DFT results

DFT-PBEsol predicts that half-Heusler HfNiSn (F$\bar{4}$3m) has a polycrystalline longitudinal elastic wave velocity v$_{l}$ of 4.852 km/s, a S-wave velocity of the polycrystalline material of 2.801 km/s and a Debye temperature derived from elastic moduli of 351.3 K.
DFT-PBEsol gives hexagonal diamond Si (P6$_{3}$/mmc) (biaxially strained by +1% in the (0001) plane) a S-wave velocity of the polycrystalline material of 5.124 km/s and a Debye temperature derived from elastic moduli of 618.2 K. In the lab, unstrained Si (Fd-3m) shows a transverse speed of sound of 5.32 km/s (298 K, quasi-isotropic). In the lab, unstrained Si (cubic, Fd-3m) shows a Debye temperature of 645 K (single crystal).
DFT-PBE predicts that TaSiC$_{2}$ (P3m1) has a DOS near E$_{F}$ (about ±0.2 eV) of 0.275 states/eV per atom.
DFT-PBEsol predicts that rock salt NaBr (Fm$\bar{3}$m) (biaxially strained by +2% in the (111) plane) has a strain energy of 1.603 meV/atom and an average in-plane stress (tensile positive) of 0.660 GPa.
DFT (LDA) predicts that zinc-blende GaP (F-43m) (+0.5% biaxial strain in the (001) plane) has a m$_{e}$* of 0.33 m_0. Experimentally, GaP (F-43m) has an electron mass of 0.25 m_e (n-type, cyclotron mass, B along [100], pulsed-field cyclotron resonance).
PET-OMAD-S (machine-learned potential) gives ScAu$_{2}$ (I4/mmm) (remark: without LO-TO splitting) a highest-frequency Γ mode without LO–TO splitting of 222 1/cm.
DFT-PBEsol gives zinc blende ZnS (-3% biaxial (001) strain at constant perpendicular cell length) an average nearest-neighbor distance of 2.271 angstrom, a shortest bond length from Zn to its first coordination sphere of 2.271 angstrom and a largest Zn–ligand distance in the first coordination shell of 2.271 angstrom.
GW (G0W0@PBE) predicts that Al2AsSb (P-4m2) has a calculated VBM–CBM gap of 1.30 eV.